First-principles data

We ran DFT-PBE on TiMn₂Pt (No. 216) and found that its maximum on-site magnetic moment is 3.32 μ_B, its μ_0M is 0.82 T, its absolute value of the spin polarization at E_F is 76 % and its energy by which FM order is favored over the best competing order is 6 meV per magnetic atom.
We ran DFT (r2SCAN) on ThMn₂P₂ (No. 11) and found that its V/N is 16.2 Å³/atom.